First-principles data

[LDA] Cl12CsI2Rb in #166: ΔHf = -0.9 eV/atom
[rSCAN] WHfTe4 in Cm (remark: doubtful: it includes the strain energy of another functional's geometry): ΔHf = -0.4 eV/atom
[GAM] CdHgSe2Te2Zn2 in #6: ΔHf = -0.3 eV/atom
[PET-OMat-S (machine-learned potential)] V2Se3 in P-1 (remark: not the ground state): ΔHf = -0.7 eV/atom
[PET-OMat-S (machine-learned potential)] AlPdSr2 in #160: ΔHf = -0.5 eV/atom
[r2SCAN] CaPb2S2SnTe2 in #10 (remark: doubtful: the cell's symmetry or starting geometry may have kept it from a lower structure): ΔHf = -0.8 eV/atom
[PBEsol] As2InPd7Sb2 in #12 (remark: doubtful: it relaxed to a cell whose proportions differ from the given one's by over 8%): ΔHf = -0.4 eV/atom
[PET-OMat-S (machine-learned potential)] Pb4SeSnTe4 in #107: ΔHf = -0.4 eV/atom
[HSE06] GeSi5W3 in #107 (remark: doubtful: it includes the strain energy of another functional's geometry): ΔHf = -0.3 eV/atom
[OFR2] Mo3V in #225 (remark: doubtful: it includes the strain energy of another functional's geometry): ΔHf = -0.1 eV/atom
[HSE06] CoP2W in #194 (remark: doubtful: it includes the strain energy of another functional's geometry): ΔHf = -0.5 eV/atom
[vdW-DF2] Cd2In2O5 in #160 (remark: doubtful: it includes the strain energy of another functional's geometry): ΔHf = -1.4 eV/atom
[PET-MAD-S 1.6 (machine-learned potential)] Ba8Ca in #139: ΔHf = 0.0 eV/atom
[r2SCAN] As3Co2Fe2PPd4 in #42: ΔHf = -0.2 eV/atom
[PBEsol] NbP2Ta in #5: ΔHf = -1.1 eV/atom
[GAM] BaGe4Ni2SrZn2 in #21: ΔHf = -0.1 eV/atom
[BEEF-vdW] GeNaP in #186 (remark: doubtful: it includes the strain energy of another functional's geometry): ΔHf = -0.3 eV/atom
[r2SCAN] Ti4VGa5 in P4/mmm: ΔHf = -0.5 eV/atom
[MACE-MPA-0 (machine-learned potential)] WC-type HfS: ΔHf = -1.4 eV/atom
[HSE06] LaCoAl in P21/c (remark: doubtful: it includes the strain energy of another functional's geometry): ΔHf = -0.2 eV/atom
[r2SCAN] ZnCuSn2O6 in R3: ΔHf = -1.5 eV/atom
[HSE06] AgBiF2S in #63: ΔHf = -1.4 eV/atom
[PBEsol] AtBrMg in #12 (remark: doubtful: it includes the strain energy of another functional's geometry): ΔHf = -1.3 eV/atom
[HSE06] YSc2N3 in P21/m: ΔHf = -2.0 eV/atom
[r²SCAN+D3(BJ)] BrISc in #11, two-dimensional structure, 1 monolayer: ΔHf = -1.7 eV/atom
[PBEsol] Li6TaNbO8 in Pm: ΔHf = -2.5 eV/atom
[GAM] Ge2PtTi2 in #127: ΔHf = -0.6 eV/atom
[r2SCAN] HoRbS2 in #166 (remark: not the ground state): ΔHf = -2.2 eV/atom
[rev-vdW-DF2] Cd3S4Se2Zn3 in #5 (remark: doubtful: it includes the strain energy of another functional's geometry): ΔHf = -0.7 eV/atom
[LAK] Al2CO in #122 (remark: doubtful: it includes the strain energy of another functional's geometry): ΔHf = -1.4 eV/atom
[r²SCAN+D4] PS2SeZn in #12, two-dimensional structure, 1 monolayer: ΔHf = -0.5 eV/atom
[r2SCAN] InNi2SbTiZr in #43: ΔHf = -0.6 eV/atom